When Y incorporated on the Hf site (Y_{Hf}) in non-crystalline Hf18.18Si18.18N18.18O45.45 (at.%) (mean over sites) is calculated with HSE06 (remark: this method failed its lab check in oxides; a learned potential made the glass), the acceptor ionization energy (-/0) is 0.80 eV and the charge-state transition level (-/0) under the CBM is 3.58 eV.
We ran HSE06 on Zr incorporated on the Te site (Zr_{Te}) in non-crystalline Te33.33O66.67 (at.%) (mean over sites) (remark: this method failed its lab check; a learned potential made the glass; the carrier often lies away from the defect) and found that its charge-state transition level (0/+) referenced to the VBM is 0.66 eV, its donor ionization energy (0/+) is 3.27 eV, its acceptor ionization energy (-/0) is 2.87 eV and its charge-state transition level (-/0) under the CBM is 1.05 eV.
When an interstitial Ti atom (Ti_{i}) in non-crystalline Hf33.33O66.67 (at.%) (mean over sites) is calculated with HSE06 (remark: this method failed its lab check; a learned potential made the glass), the charge-state transition level (0/+) referenced to the VBM is 4.72 eV, the donor ionization energy (0/+) is 0.93 eV, the charge-state transition level (0/2+) referenced to the VBM is 4.59 eV and the charge-state transition level (0/2+) under the CBM is 1.06 eV.
We ran HSE06 on C on O's site in amorphous Ta2O5 (mean over sites) (remark: this method failed its lab check; a learned potential made the glass) and found that its charge-state transition level (+/2+) referenced to the VBM is 3.45 eV, its charge-state transition level (+/2+) under the CBM is 1.43 eV, its charge-state transition level (2-/-) referenced to the VBM is 3.11 eV, its charge-state transition level (2-/-) under the CBM is 1.77 eV, its charge-state transition level (0/2+) referenced to the VBM is 3.39 eV and its charge-state transition level (0/2+) under the CBM is 1.49 eV.